Computed values

Q: What does DFT (r2SCAN) give for monoclinic Ba2Ag6AuZn (space group C2/m, No. 12)?
A: The absorption of a small sphere in water (400 to 700 nm) is 39 μm²/μm³ and the absorption of a small sphere in water (700 to 1350 nm) is 5.3 μm²/μm³.

Task: estimate the DFT (r2SCAN) result for tetragonal TaNbPtAu (space group P4mm, No. 99).
Answer: absorption of a small sphere in water (400 to 700 nm) 10 μm²/μm³ and absorption of a small sphere in water (700 to 1350 nm) 4.6 μm²/μm³

Q: What does DFT (r2SCAN) give for orthorhombic Pd3PtSi2 (space group Pmc21, No. 26)?
A: The absorption of a small sphere in water (400 to 700 nm) is 14 μm²/μm³ and the absorption of a small sphere in water (700 to 1350 nm) is 4.8 μm²/μm³.

Task: estimate the DFT (r2SCAN) result for ScMg2Ag3 (space group P4/mmm).
Answer: absorption of a small sphere in water (400 to 700 nm) 25 μm²/μm³ and absorption of a small sphere in water (700 to 1350 nm) 4.3 μm²/μm³

Q: What does DFT (r2SCAN) give for hexagonal MgAg2In (space group P63/mmc, No. 194)?
A: The absorption of a small sphere in water (400 to 700 nm) is 12 μm²/μm³ and the absorption of a small sphere in water (700 to 1350 nm) is 4.7 μm²/μm³.

Task: estimate the DFT (r2SCAN) result for monoclinic Pd3Cu2Au4 (space group C2/m, No. 12).
Answer: absorption of a small sphere in water (400 to 700 nm) 21 μm²/μm³ and absorption of a small sphere in water (700 to 1350 nm) 4.9 μm²/μm³

Task: estimate the DFT (r2SCAN) result for tetragonal ScTa2Fe3 (space group P4/mmm, No. 123).
Answer: absorption of a small sphere in water (400 to 700 nm) 9.9 μm²/μm³ and absorption of a small sphere in water (700 to 1350 nm) 4.2 μm²/μm³

Q: What does DFT (r2SCAN) give for tetragonal SrIr2Ga2B (space group P4/mmm, No. 123)?
A: The absorption of a small sphere in water (400 to 700 nm) is 13 μm²/μm³ and the absorption of a small sphere in water (700 to 1350 nm) is 6.2 μm²/μm³.

Task: estimate the DFT (r2SCAN) result for triclinic Zr6RhN (space group P-1, No. 2).
Answer: absorption of a small sphere in water (400 to 700 nm) 14 μm²/μm³ and absorption of a small sphere in water (700 to 1350 nm) 4.6 μm²/μm³

Q: What does DFT (r2SCAN) give for La2Ru3IrGe4 (space group P-4m2)?
A: The absorption of a small sphere in water (400 to 700 nm) is 15 μm²/μm³ and the absorption of a small sphere in water (700 to 1350 nm) is 7.1 μm²/μm³.

Task: estimate the DFT (r2SCAN) result for rhombohedral SrHf4S8 (space group R-3m, No. 166).
Answer: absorption of a small sphere in water (400 to 700 nm) 2.9 μm²/μm³ and absorption of a small sphere in water (700 to 1350 nm) 17 μm²/μm³

Task: estimate the DFT (r2SCAN) result for CaPd2Al (space group Pmmn).
Answer: absorption of a small sphere in water (400 to 700 nm) 31 μm²/μm³ and absorption of a small sphere in water (700 to 1350 nm) 3.4 μm²/μm³

Q: What does DFT (r2SCAN) give for tetragonal La2AgGa7 (space group P-4m2, No. 115)?
A: The absorption of a small sphere in water (400 to 700 nm) is 12 μm²/μm³ and the absorption of a small sphere in water (700 to 1350 nm) is 3.9 μm²/μm³.

Q: What does DFT (r2SCAN) give for orthorhombic Sr2Ag3Ga (space group Pmm2, No. 25)?
A: The absorption of a small sphere in water (400 to 700 nm) is 31 μm²/μm³ and the absorption of a small sphere in water (700 to 1350 nm) is 9.1 μm²/μm³.

Q: What does DFT (r2SCAN) give for tetragonal CaNi4Al8 (space group I4/mmm, No. 139)?
A: The absorption of a small sphere in water (400 to 700 nm) is 12 μm²/μm³ and the absorption of a small sphere in water (700 to 1350 nm) is 5.7 μm²/μm³.

Q: What does DFT (r2SCAN) give for UIr3 (space group Pm-3m)?
A: The absorption of a small sphere in water (400 to 700 nm) is 9.2 μm²/μm³ and the absorption of a small sphere in water (700 to 1350 nm) is 3.8 μm²/μm³.